formula, space group, functional, incompressibility [GPa], observed
lutetium nickel oxide LuNi2O5, No. 55, r2SCAN+U, 186, -
Sc-Ti-Al compound Sc2Ti19Al39, No. 47, DFT-r2SCAN, 113, -
titanium molybdenum aluminum silicide TiMoAl2Si2, No. 38, DFT-r2SCAN, 146, -
α-Ti, No. 194, DFT-r2SCAN, 117, "bulk modulus 105 GPa (polycrystal, 298 K)"
copper hafnium tantalum oxide Cu3HfTa3O11, No. 15, r2SCAN+U, 193, -
Hf6CN5, No. 12, DFT-r2SCAN, 273, -
NaWS3, P-1, r2SCAN+rVV10, 28, -
Sc5Ge2S3, No. 12, DFT-r2SCAN, 92, -
rubidium scandium hafnium telluride RbScHf2Te6, No. 162, r2SCAN+rVV10, 20, -
bismuth copper nickel oxide BiCu3Ni4O12, No. 204, r2SCAN+rVV10, 227, -
MgCo10Zn4Si5, P4/mmm, DFT-r2SCAN, 184, -
barium nickel platinum oxide Ba3Ni2PtO9, No. 62, r2SCAN+U, 83, -
MgNiIr5CdB2, No. 65, DFT-r2SCAN, 239, -
calcium tantalum oxide CaTa2O6, No. 38, DFT-r2SCAN, 206, -
lanthanum lutetium aluminum oxide La3Lu2Al3O12, No. 230, DFT-r2SCAN, 151, -
W-Mo compound W7Mo, No. 166, DFT-r2SCAN, 315, -
gallium aluminum oxide Ga9Al7O24, No. 146, DFT-r2SCAN, 243, -
erbium zinc silicide ErZnSi, No. 194, DFT-r2SCAN, 97, -
Tl2Mg2S3, R-3m, DFT-r2SCAN, 25, -
cadmium beryllium oxide Cd3BeO4, No. 218, DFT-r2SCAN, 143, -
Co-Pd-Pt compound CoPd2Pt2, No. 10, DFT-r2SCAN, 210, -
Ca3Pd15Ag2, Cmmm, DFT-r2SCAN, 127, -
zirconium zinc antimonide ZrZnSb2, No. 59, DFT-r2SCAN, 86, -
cesium gold antimonide Cs2Au3Sb3, No. 5, r2SCAN+rVV10, 22, -